Calculated properties

La2 Pt1 Te1 (#194)
functional: r2SCAN+rVV10
Bader partial charge averaged over La sites: 1.56 e
Bader partial charge averaged over Pt sites: -1.84 e
Bader partial charge averaged over Te sites: -1.28 e

NaTlTiCl6 (P312)
functional: r2SCAN+rVV10
absolute value of eQV_zz/h at the chlorine nucleus: 18.2 MHz
frequency of the uppermost Cl NQR line: 9.15 MHz

Ir4 La3 Sc7 (#12)
functional: DFT (r2SCAN)
net spin moment: 0.00 Bohr magnetons per atom

Co3Mn5O16 (Cm)
functional: r2SCAN+U
Weiss constant θ: -43 K

In3 La2 Pd1 (#25)
functional: DFT (r2SCAN)
⟨V$_{Bader}$⟩(La): 24.3 Å^3
⟨V$_{Bader}$⟩(Pd): 26.4 Å^3
⟨V$_{Bader}$⟩(In): 29.1 Å^3

La1 O6 Sb1 Zr1 (#149)
functional: DFT (r2SCAN)
electron density-of-states effective mass: 0.62 m_e
N$_{c}$ at room temperature: 1.2e+19 cm^-3
energy of the next conduction band above the lowest one: 1.63 eV
valence-band hole effective mass: 6.8 m_e
hole density-of-states effective mass: 16 m_e
VB effective density of states at room temperature: 1.6e+21 cm^-3

B2 Np1 O6 (#5)
functional: hybrid DFT (HSE06)
calculated energy gap: 3.64 eV

C$_{13}$H$_{14}$O$_{5}$ (#4)
functional: r2SCAN+rVV10
46 component of the elastic stiffness tensor in Voigt notation: -3.6 GPa

Ga3 Ge1 La2 Ni4 (#115)
functional: DFT (r2SCAN)
lanthanum 5d density of states at the Fermi energy per eV per lanthanum atom: 0.72
lanthanum 4f density of states at the Fermi energy per eV per lanthanum atom: 0.079
nickel 3d density of states at the Fermi energy per eV per nickel atom: 0.56
gallium 4s density of states at the Fermi energy per eV per gallium atom: 0.056
gallium 4p density of states at the Fermi energy per eV per gallium atom: 0.60
germanium 4s density of states at the Fermi energy per eV per germanium atom: 0.019

As2 Ge1 S1 Sc4 (#10)
functional: DFT (r2SCAN)
free-carrier plasma energy without interband screening: 2.36 eV
unscreened plasma energy (minimum over polarisation directions): 2.12 eV
lowest plasmon frequency: 17.54 eV
fraction of incident sunlight absorbed by an opaque specimen: 57 %
fraction of daylight transmitted by a 10-nm-thick film: 34 %
energy width ΔE of the hyperbolic window: 0.00 eV

Cu1 Ga4 Mg2 Ni1 (#38)
functional: DFT (r2SCAN)
number of electrons in occupied 4p states per Ga atom: 2.6
occupied Ga 4p band centre relative to E$_{F}$: -3.65 eV

Ca2Au9Zn3 (C222)
functional: DFT (r2SCAN)
imaginary dielectric function ε$_{2}$ (interband only) at 3 eV: 6.3
imaginary dielectric function ε$_{2}$ (interband only) at 5 eV: 5.1

Mn1 Ni2 W1 (#139)
functional: DFT (r2SCAN)
V/N: 12.1 Å3/atom

Au1 Cs2 H5 (#107)
functional: hybrid DFT (HSE06)
calculated energy gap: 2.29 eV

NiCu4Zn3 (C2/m)
functional: DFT (r2SCAN)
energy width ΔE of the hyperbolic window: 0.00 eV
mean ε2 over 800–2500 nm (interband only, no Drude term): 37

O16 P4 Sb1 V3 (#6)
functional: hybrid DFT (HSE06)
calculated energy gap: 2.81 eV

Be2 Cl6 Te7 (#58)
functional: r2SCAN+rVV10
energy above hull (E$_{hull}$): 0.0 meV per atom
cohesion energy: 3.04 eV/atom
ρ$_{calc}$: 4.24 g/cm³
formation enthalpy with spin-orbit coupling: -0.826 eV/atom

Re6CoPd (P-6m2)
functional: DFT (r2SCAN)
free-carrier plasma energy without interband screening: 4.69 eV
unscreened plasma energy (minimum over polarisation directions): 4.39 eV
lowest plasmon frequency: 14.76 eV
fraction of incident sunlight absorbed by an opaque specimen: 37 %
fraction of daylight transmitted by a 10-nm-thick film: 12 %
energy width ΔE of the hyperbolic window: 0.00 eV

Ca1 Li1 N1 Sn1 (#107)
functional: DFT (r2SCAN)
density of states at the Fermi level with spin-orbit coupling: 0.22 per eV per atom

As3 Sc8 Se1 Te4 (#166)
functional: DFT (r2SCAN)
free-carrier plasma energy without interband screening: 3.15 eV
unscreened plasma energy (minimum over polarisation directions): 2.18 eV
lowest plasmon frequency: 17.14 eV
fraction of incident sunlight absorbed by an opaque specimen: 60 %
fraction of daylight transmitted by a 10-nm-thick film: 50 %
energy width ΔE of the hyperbolic window: 0.44 eV

Bi1 Ge1 Mn1 O5 (#15)
functional: r2SCAN+U shifted to the HSE06 gap
optical absorption edge at 1 μm⁻¹ (direct transitions only): 3.30 eV
calculated offset of the absorption onset above the band gap: 0.24 eV
optical absorption edge at 10 μm⁻¹ (direct transitions only): 3.95 eV
linear absorption coefficient (direct transitions, 589 nm): 0.00 per μm
ideal solar cell efficiency for a 0.5 μm thick absorber with direct absorption only: 2.4 %

Zr12TiIn3 (P4/mmm)
functional: DFT (r2SCAN)
energy width ΔE of the hyperbolic window: 0.00 eV
mean ε2 over 800–2500 nm (interband only, no Drude term): 53

Ge3 Hf1 Pt3 Sc2 (#38)
functional: DFT (r2SCAN)
worst-axis resistivity scaling figure of merit ρ$_{0}$ × λ: 31.7 ×10⁻¹⁶ Ω m²

Sc3CoNi2 (P4/mmm)
functional: DFT (r2SCAN)
scandium 3d density of states at the Fermi energy per eV per scandium atom: 0.42
cobalt 3d density of states at the Fermi energy per eV per cobalt atom: 0.18
nickel 3d density of states at the Fermi energy per eV per nickel atom: 0.34

Hf2 Mn1 Zn6 (#164)
functional: DFT (r2SCAN)
remark: metallic, and in good metals electrons carry most of the heat
K/G: 2.49
longitudinal sound velocity: 4.25 km s⁻¹
transverse elastic wave velocity v$_{t}$: 2.18 km s⁻¹
average sound velocity: 2.44 km s⁻¹
Debye temperature (Θ$_{D}$): 290 K
κ$_{min}$: 0.76 W m-1 K-1

CsU2O4F5 (Cmcm)
functional: r2SCAN shifted to the HSE06 gap
static refractive index n(0): 1.60
electronic part of the relative permittivity (ε$_{el}$): 2.57
optical constant n at 589 nm: 1.62
birefringence in the long-wavelength limit: 0.180
birefringence at 589 nm: 0.183
reciprocal dispersive power: 54

Cs2Zn2CrTe4 (C2/m)
functional: r2SCAN+rVV10 shifted to the HSE06 gap
static refractive index n(0): 2.42
electronic part of the relative permittivity (ε$_{el}$): 5.84
optical constant n at 589 nm: 2.60
birefringence in the long-wavelength limit: 0.119
birefringence at 589 nm: 0.178
optical absorption edge at 1 μm⁻¹ (direct transitions only): 2.83 eV

C$_{20}$H$_{30}$Cl$_{2}$O$_{2}$P$_{2}$Pt (#2)
functional: r2SCAN+rVV10
NN H–O separation: 0.98 Å
NN H–C separation: 1.08 Å
C–C nearest-neighbor distance: 1.39 Å
NN P–O separation: 1.61 Å
NN H–Cl separation: 2.08 Å
NN Pt–Cl separation: 2.32 Å

Ru3 Ta1 Y2 (#65)
functional: DFT (r2SCAN)
ħω_p: 4.66 eV
RMS Fermi velocity: 7.43 ×10⁵ m/s
bulk resistivity × electron mean free path: 17.2 ×10⁻¹⁶ Ω m²
min. plasma freq.: 4.51 eV
highest plasma frequency ω$_{p}$ in any direction: 4.89 eV
ρλ product along the best axis: 15.7 ×10⁻¹⁶ Ω m²

C$_{13}$H$_{21}$BrN$_{2}$O (#2)
functional: r2SCAN+rVV10 shifted to the HSE06 gap
optical absorption edge at 1 μm⁻¹ (direct transitions only): 4.67 eV
calculated offset of the absorption onset above the band gap: 0.03 eV
optical absorption edge at 10 μm⁻¹ (direct transitions only): 4.71 eV
linear absorption coefficient (direct transitions, 589 nm): 0.00 per μm
ideal solar cell efficiency for a 0.5 μm thick absorber with direct absorption only: 0.0 %

Sn2 Ta1 Ti5 (#115)
functional: DFT (r2SCAN)
worst-axis resistivity scaling figure of merit ρ$_{0}$ × λ: 17.4 ×10⁻¹⁶ Ω m²
transport spin polarization: 36 %

Ba1 Fe2 Se3 (#6)
functional: r2SCAN+rVV10
electron effective mass at 2° from the c axis: 3.6 m_e
m$_{e}$* at 2° from the (100) plane normal: 7.6 m_e
electron effective mass along b: 12 m_e